First-principles data

crystal; symmetry; functional; remark; highest-frequency Γ mode without LO–TO splitting [1/cm]
RbPdO6Br; P312; SevenNet-0+D3(BJ) (machine-learned potential); without LO-TO splitting; 618
KAuCdS2; P2/c, #13; DFT (PBEsol); without LO-TO splitting; 341
Ga4PAsSb2; P-4m2, #115; DFT-LDA; without LO-TO splitting; 331
Nb2AuC; R-3m; hybrid DFT (HSE06); without LO-TO splitting; 668